Calculated properties

## C2H5N3O3 (Cc), at 1 GPa
HSE06+D3(BJ) results
remark: doubtful
orientationally averaged effective hole mass (harmonic average): 3.369 m₀

## LiLa2TaO6 (P21/c), at 12 GPa
r2SCAN results
remark: doubtful
orientationally averaged effective hole mass (harmonic average): 1.373 m₀

## rhombohedral SrCa2Tl4O9 (R32, #155)
rSCAN results
remark: doubtful
orientationally averaged effective hole mass (harmonic average): 1.690 m₀

## monoclinic C12H9NOS2 (P21/c, #14), pressurized to 2 GPa
r2SCAN+D3(BJ) results
orientationally averaged effective hole mass (harmonic average): 1.461 m₀

## rhombohedral TlGaF6 (R-3, #148)
WC results
remark: doubtful
orientationally averaged effective hole mass (harmonic average): 2.755 m₀

## Al2GaSe3 (C2/m)
MGGAC results
orientationally averaged effective hole mass (harmonic average): 1.113 m₀

## AgCdAlTe3 (Cm), -0.8% biaxial strain in the (001) plane
MS0 results
remark: doubtful
orientationally averaged effective hole mass (harmonic average): 0.599 m₀

## orthorhombic Sn2CdO3 (Pmn21, #31), keeping the Sn2MgO3 lattice
r2SCAN+D3(BJ) results
orientationally averaged effective hole mass (harmonic average): 0.369 m₀

## triclinic SeS (P1, #1), pressurized to 3 GPa
r2SCAN+D4 results
remark: doubtful
orientationally averaged effective hole mass (harmonic average): 0.425 m₀

## triclinic Zn5CdB2P2O14 (P1, #1)
GLLB-SC results
orientationally averaged effective hole mass (harmonic average): 2.127 m₀

## monoclinic C4Cl6Ge2O4Ru (P21/c, #14), pressurized to 1 GPa
optB88-vdW results
remark: doubtful
orientationally averaged effective hole mass (harmonic average): 3.831 m₀

## monoclinic ZrTi3O8 (Pm, #6), ε_[010] = +1.2%, uniaxial
r2SCAN+rVV10 results
orientationally averaged effective hole mass (harmonic average): 1.494 m₀

## TlBiCl6 (R-3m)
PBEsol results
remark: doubtful
orientationally averaged effective hole mass (harmonic average): 1.869 m₀

## Li3Hg2In3Se8 (P-4)
LDA results
orientationally averaged effective hole mass (harmonic average): 0.317 m₀

## orthorhombic LaYAl2O6 (Imm2, #44), pressurized to 9 GPa
r2SCAN results
remark: doubtful
orientationally averaged effective hole mass (harmonic average): 1.053 m₀

## orthorhombic MgYNO (Pca21, #29)
PBEsol results
remark: doubtful
orientationally averaged effective hole mass (harmonic average): 0.422 m₀

## A-type Gd2O3, +1.6% (11-20) biaxial strain
r2SCAN results
orientationally averaged effective hole mass (harmonic average): 1.024 m₀
max. atomic spin moment ms: 6.751 Bohr magnetons

## orthorhombic GeH3Br (Cmc21, #36)
rVV10 results
remark: doubtful
orientationally averaged effective hole mass (harmonic average): 1.129 m₀

## rhombohedral Al6MoO12 (R-3, #148)
r2SCAN results
remark: doubtful
orientationally averaged effective hole mass (harmonic average): 1.023 m₀

## Ba2SrTi3O9 (Cm), +1.5% shear strain between [001] and [100]
optB88-vdW results
orientationally averaged effective hole mass (harmonic average): 1.203 m₀

## Sr3Mg2Li2As4 (P-3m1)
r2SCAN+rVV10 results
orientationally averaged effective hole mass (harmonic average): 0.345 m₀

## hexagonal CsSrCO3F (P-6m2, #187), -2% (11-20) biaxial strain
TASK results
remark: doubtful
orientationally averaged effective hole mass (harmonic average): 2.463 m₀

## Hf5SSe9 (P3m1)
r2SCAN+D3(BJ) results
orientationally averaged effective hole mass (harmonic average): 0.292 m₀
G_Hill: 24.77 GPa
modulus of elasticity (Hill average): 60.08 GPa
elastic modulus C11: 128.6 GPa
elastic modulus C12: 24.85 GPa

## Cs2NaScCl6 double perovskite (Fm-3m, #225), +2% (001) biaxial strain
LDA results
remark: doubtful
orientationally averaged effective hole mass (harmonic average): 1.504 m₀